Simulation summary

Crystal	Case	Functional	Remark	Result
corundum (Al2O3)	chlorine-fluorine pair (Cl_O–F_O), charge +1, spin 1/2, about C1 symmetry, nucleus: O with 4 Al at 1.87 to 1.99 Å, 3.9 Å from the atom with the most spin	DD-PBE0 on HSE06 geometries	this charge is never the stable one; the sign means little, as η is near 1	eQV_zz/h at the ¹⁷O nucleus 2.61 MHz
m-HfO2	barium-copper pair (Ba_Hf–Cu_i), charge +1, spin 1, about C1 symmetry, nucleus: O with 1 Cu at 1.93 Å and 3 Hf at 2.12 to 2.19 Å, 1.93 Å from the atom with the most spin	r²SCAN on HSE06 geometries	-	eQV_zz/h at the ¹⁷O nucleus -3.36 MHz; spin density integrated over the atom's Voronoi cell 0.112 electrons